{"formula": "orthorhombic Zn5HgSe6", "sg": "C222, No. 21", "xc": "PBEsol", "hole mass (harmonic mean over directions) [m_e]": 0.179, "shear modulus (Hill average) [GPa]": 25.50, "Young's modulus (Hill average) [GPa]": 67.34, "Poisson's ratio (Hill average)": 0.320, "longitudinal speed of sound in a polycrystal [km/s]": 4.029}
{"formula": "tetragonal NiYSi", "sg": "P4/nmm, No. 129", "xc": "PET-OMat-S (machine-learned potential)", "bulk modulus [GPa]": 98}
{"formula": "hexagonal Nb2Si", "sg": "P63/mmc, No. 194", "xc": "rSCAN", "remark": "doubtful: it includes the strain energy of another functional's geometry", "formation energy [eV/atom]": -0.4}
{"formula": "ZrNbAlC", "sg": "P63mc", "xc": "r2SCAN", "lattice constant a [Å]": 3.194, "lattice constant c [Å]": 14.32, "density [g/cm³]": 5.855, "mean distance to the nearest neighbour [Å]": 2.393, "shortest distance from Al to another atom [Å]": 2.893}